Simulation summary

Calculations on an Ta(100) substrate with a pseudomorphic Pt coating with rev-vdW-DF2 (remark: the same calculation in r2SCAN+rVV10 missed its lab check on wetting; the program warned about an electronic state) yield a binding energy per atom of the first monolayer against free atoms (positive if bound) of 7.64 eV.
With scalar-relativistic r2SCAN, we obtain for an isolated system of one neutral nickel atom and one neutral germanium atom (lowest-energy state found, μ > 0 for Ge(δ+) polarity) a dipole moment (1.2 Å apart) of 0.68 D, a dipole moment (1.3 Å apart) of 0.25 D, a dipole moment (1.4 Å apart) of 0.33 D, a dipole moment (1.5 Å apart) of 0.02 D, a dipole moment (1.6 Å apart) of -0.22 D and a dipole moment (1.8 Å apart) of -0.51 D.
With RPBE ΔSCF on r2SCAN+rVV10 geometries, we obtain for an O atom (bonded to C, and to Si of the surface) of intact adsorbed HCOOH on clean (010) face of orthorhombic NiSi (Pnma, shortest axis b) (surface coverage 0.89 nm⁻²) (remark: its lab check passed, but had no case like this; the thin slab distorts; the surface is metastable, as it has a lower form) a core-level O 1s binding energy (from the Fermi level, calibrated to one measured line) of 531.66 eV.
With rev-vdW-DF2, we obtain for N2O adsorbate on a clean TiN(100) substrate (associative (non-dissociative) adsorption at 0.86 nm⁻²) (remark: the same calculation in r2SCAN+rVV10 missed its lab check; at best metastable, as a reacted form is lower in r2SCAN+rVV10) an adsorption energy (negative if bound) of -0.92 eV.
With transition-state theory on r2SCAN+rVV10, we obtain for the reaction GeH4(g) → GeH3* + H* (dissociative adsorption) at the two atoms of one dimer (bare Si and bare Si) on clean Si(001)-2×1, with one Ge atom in the nearest like top site that isn't bonded to the site (2.36 nm² cell) (remark: this method missed its lab check on barriers) a log10 of the rate of crossing the barrier in s⁻¹ (from the gas at 1 Torr, per free site, 400 °C) of 3.2, a log10 of the rate of crossing the barrier in s⁻¹ (from the gas at 1 Torr, per free site, 600 °C) of 3.2, a log10 of the rate of crossing the barrier in s⁻¹ (from the gas at 1 Torr, per free site, 800 °C) of 3.2, a log10 of the rate of crossing the barrier in s⁻¹ (from the gas at 1 Torr, per free site, 1000 °C) of 3.3, a log10 of the rate constant of crossing the barrier in s⁻¹ (from the adsorbed state, 400 °C) of 9.3 and a log10 of the rate constant of crossing the barrier in s⁻¹ (from the adsorbed state, 600 °C) of 10.0.
Calculations on HfCl4 adsorbed on a full inhibitor layer of (dimethylamino)trimethylsilane (bound by SiMe3(NMe2) + H* → SiC3H9* + C2H7N; 2.5 per nm²) on a-HfO2 slab with 6.7 surface OH per nm² (in-plane cell area 1.19 nm²) with r2SCAN+rVV10 (remark: one patch of a glass that a learned potential made) yield a shortest distance from the molecule's Cl to the surface's Hf of 2.89 Å, a shortest distance from the molecule's Hf to the surface's O of 2.14 Å, a height of the precursor's Hf above the undisturbed layer's top heavy atom of -3.2 Å and a net Bader charge of the adsorbed molecule of -0.11 e.
Calculations on SiH2I2 adsorbed on methylated amorphous SiO2 (a model of SiOCH), with 2.8 Si-CH3 and 1.4 OH per nm² (1.45 nm² cell) with r2SCAN+rVV10 (remark: one patch of a glass that a learned potential made; the slab may have a lower form) yield a shortest distance from the molecule's I to the surface's H of 2.76 Å and a net Bader charge of the adsorbed molecule of 0.07 e.
Calculations on the reaction P-O + HF → P-F + H-O of one molecule with one P-O bond in phosphosilicate glass with one P to eight Si (modelled as Si32P4O74) (at one 1.59 Å bond picked for a low product, with the attacked P bonded to 4 O, and the leaving O to 2 P at an angle of 132° to the bond) with r2SCAN+rVV10 (remark: this method missed its lab check on reaction energies; the glass is a bond-switching model) yield a free energy of reaction (each gas at 1 bar, 25 °C) of -0.23 eV, a free energy of reaction (each gas at 1 bar, 400 °C) of 0.36 eV and a free energy of reaction (each gas at 1 bar, 900 °C) of 1.13 eV.
Calculations on a freestanding 0.72 nm (100) film of Cu [Fm-3m, no. 225] (4 atomic layers thick, top surface covered by an ordered fluorine overlayer at 7.8 atoms nm⁻²) with RPBE on rescaled r2SCAN geometries (remark: not checked against measurements) yield an adsorption energy per F atom (against ½ F2, negative if bound, without zero-point energy) of -2.76 eV.
With ωB97X-D3(BJ), we obtain for the gas-phase silylation reaction TiF4 + Si2H6 → Ti(SiH3)F3 + SiH3F a reaction entropy at 298 K and 1 bar of 21.7 J/(mol K) and a zero-point contribution to the reaction enthalpy of 0.4 kJ/mol.
With r2SCAN+rVV10, we obtain for calcium-doped zinc blende ZnO, 25 at.% on the cation sublattice (fully relaxed, single Zn36Ca12O48 SQS) an effective coordination number of Zn of 4.0, a mean bond length of Zn of 1.978 Å, an effective coordination number of Ca of 4.0, a mean bond length of Ca of 2.206 Å, an effective coordination number of O of 3.7 and a mean bond length of O of 2.010 Å.
Calculations on a Zn atom (bonded to 4 O at 1.87 to 2.09 Å) in amorphous Ga-Zn oxide (Ga:Zn = 1:2) (defect-free, quenched sample 1) with r2SCAN with semicore states (remark: such values missed their lab check; a learned potential made the glass) yield a quadrupole coupling C_Q of ⁶⁷Zn of -26.0 MHz.
With r2SCAN-D4//ωB97X-D3(BJ), we obtain for the gas-phase ion-pair formation e⁻ + c-C4H2F4 → C4H2F3⁺ (SMILES F[C]1C=CC1(F)F) + F⁻ + e⁻ (parent molecule: 3,3,4,4-tetrafluorocyclobutene) (remark: not checked against measurements) a thermochemical threshold energy at 0 K of 9.43 eV.
With RPBE//rev-vdW-DF2, we obtain for CHC(a) → C2(a) + H(a) on the (110) face of CsCl-prototype RuSi terminated by both Ru and Si (remark: not checked against measurements) a reaction energy (each species adsorbed separately) of 0.86 eV.
Calculations on the reaction Rh(hfac)(CO)2* → Rh(hfac)(CO)* + CO* on Rh(111) (hfac: hexafluoroacetylacetonate) with rev-vdW-DF2 (remark: this method missed its lab check) yield an activation barrier from the adsorbed reactant of 0.40 eV and an energy of the transition state relative to the gas-phase reactant of -2.98 eV.
With r2SCAN, we obtain for an O atom (bonded to 2 In and 2 Zn; 3.28 Å from the defect) at an O vacancy (charge 0; the missing O was bonded to 1 Ga and 2 Zn; nearest metals Ga at 1.5 Å, Zn at 1.6 Å, Zn at 2.0 Å, Zn at 3.5 Å and Zn at 3.6 Å) in amorphous indium gallium zinc oxide with an atomic ratio of In:Ga:Zn = 1:1:2 (remark: not checked against measurements; a learned potential made the glass; with the core hole its sign may differ) an initial-state O 1s binding-energy shift (relative to its element's mean in the defect-free film) of -0.42 eV and an initial-state O 1s binding-energy shift (relative to the same atom without the defect) of 0.15 eV.
With r2SCAN+rVV10, we obtain for a surface Mo atom (bonded to H and 10 Mo; level with the adsorbate-free surface's top heavy atom; one of 2 alike) beside the adsorbed product of the step SiHMe3 → SiMe3* + H* on clean Mo(110) surface (surface coverage 0.89 nm⁻²) (remark: the product may have lower forms) a bond length Mo-H of 1.90 Å, a shortest bond length Mo-Mo of 2.65 Å and a longest bond length Mo-Mo of 3.15 Å.
Calculations on the aqueous cleavage of the Ge-Si bond of Ge(GeH3)2(OH)-SiH3 (a cluster model of SiGe) by HF (3 further explicit waters, etchant at 1 mol/L, direct path with no adduct) with B3LYP-D4/C-PCM (remark: this method missed its lab check; ωB97M-V's barriers for Ge and SiGe are far above those from measured etch rates) yield a Gibbs energy rise at 25 °C (between the two points that set ωB97M-V's barrier) of 156.9 kJ/mol.
Calculations on the elementary step CCC* + * → C2* + C* on Ru(10-11) with r2SCAN+rVV10//rev-vdW-DF2 (remark: not checked against measurements) yield a reaction energy (each species adsorbed separately) of -0.84 eV.
With r2SCAN+rVV10+SOC, we obtain for 1T-SnS2 (monolayer, free-standing), defect: C adatom (remark: the same atoms are lower as another defect; such values missed their lab check) a transition level above valence band (0/-1) of 2.18 eV, a transition level below conduction band (0/-1) of -0.23 eV and a transition level relative to the vacuum level (0/-1) of -4.93 eV.
Calculations on an O atom (bonded to 3 In; 3.31 Å from the defect) at interstitial H (charge +1; as a hydroxyl; nearest metals Ga at 2.4 Å, In at 2.7 Å, Ga at 2.8 Å, In at 2.9 Å and In at 3.1 Å) in indium gallium oxide (amorphous, 1 In per 1 Ga) with LAK on r2SCAN geometries (remark: such values missed their lab check; a learned potential made the glass; includes a lasting rearrangement of the glass) yield a quadrupole coupling C_Q of ¹⁷O of 3.49 MHz.
With LAK on r2SCAN geometries, we obtain for an In atom (bonded to 6 O at 2.09 to 2.41 Å) in amorphous In-Zn oxide (In:Zn = 2:1) (defect-free, quenched sample 2) (remark: such values missed their lab check, which had only other elements; a learned potential made the glass) a quadrupole coupling C_Q of ¹¹⁵In of -304 MHz.
With r2SCAN, we obtain for F_O in amorphous In-Ga oxide (In:Ga = 1:2) (on a threefold-coordinated O site with Ga neighbors at 1.86, 1.87 and 2.06 Å in the pristine host) (remark: a learned potential made the glass; not checked against measurements; one site in one model) a reaction energy of filling the O vacancy (negative if favourable) (from ½F2, charge 0 when empty and +1 when filled, Fermi level at the conduction band minimum) of -5.01 eV and a reaction energy of filling the O vacancy (negative if favourable) (from ½F2, charge +2 when empty and +1 when filled, Fermi level at the conduction band minimum) of -4.34 eV.
With r2SCAN, we obtain for molecular O2 trapped interstitially in an amorphous In/Ga/Zn oxide, In:Ga:Zn = 2:1:3 (at a site beside a void where it rests at charge 0 as a triplet O2 molecule, with O bonded to Zn at 2.29 Å, and O bonded to In at 2.55 Å, Fermi level at the conduction band minimum, against O2 gas) (remark: a learned potential made the glass; not checked against measurements, and a related check on crystals missed; without dispersion; one site in one model; includes a lasting rearrangement of the glass) a formation energy (charge -2) of 0.34 eV.